* γ-CuI [F-43m], face: (0 0 1): r2SCAN+rVV10 surface energy of the most stable (001) termination 0.23 J/m^2
* RaRhAl4 [Pmma], face: (0 0 1): DFT (r2SCAN) surface energy of the most stable (001) termination 0.24 J/m^2, electron work function ϕ of the (001) facet in its energetically favoured termination 2.27 eV